Simulation summary

1. adsorbate-free β-Si3N4(0001), Mg atom (in C5H5Mg; bonded to 2 C, and to 3 N and Si of the surface) of reacted MgCp2 (split into C5H5Mg (on N and Si) and C5H5 (on Si)), areal coverage of 0.67 per square nanometer: HSE06 ΔSCF on r2SCAN+rVV10 geometries (remark: its lab check passed, but had no case like this; the surface is metastable, as it has a lower form; its calibration, in a metal, may not carry over; other products may be lower) Mg 2p3/2 core ionization energy (relative to the vacuum level of the surface with no adsorbate, calibrated using one experimental peak) 56.23 eV